Calculated properties

hydroxylated monoclinic HfO2(001), with 7.6 bridging OH per nm², then modified (added HF: 0.9 per nm²), recoil ejection of F from the surface, kick along the outward normal to the F atom, which has 1 F-Hf bond to the surface and lies 0.08 Å below the highest atom, 1.06 nm² cell at 0 K | r2SCAN molecular dynamics (remark: not checked against measurements) | outward kinetic energy left to the F once it has escaped (estimated after a recoil of 8.872 eV): 0.61 eV | outward kinetic energy left to the F once it has escaped (estimated after a recoil of 10.35 eV): 2.09 eV
MgO(100), initially bare, with O swapped for 2 F at 0.7 nm⁻², recoil ejection of F from the surface, outermost surface F, 2-fold coordinated to Mg, kicked straight out along the normal, lateral cell area 1.41 nm², 0 K | r2SCAN molecular dynamics (remark: not checked against measurements; it probably comes clear as an ion, and the cost of making it neutral is counted) | outward kinetic energy left to the F once it has escaped (estimated after a recoil of 7.186 eV): 0.07 eV
Si(110) with one Si-H bond per outermost atom, of which 0.8 per nm² are converted to Si-F, recoil ejection of F from the surface, outermost F atom with 1 F-Si bond to the surface, recoil along the outward surface normal, 1.25 nm² cell, 0 K | r2SCAN molecular dynamics (remark: not checked against measurements) | outward kinetic energy left to the F once it has escaped (estimated after a recoil of 7.016 eV): 0.17 eV | outward kinetic energy left to the F once it has escaped (estimated after a recoil of 8.423 eV): 1.89 eV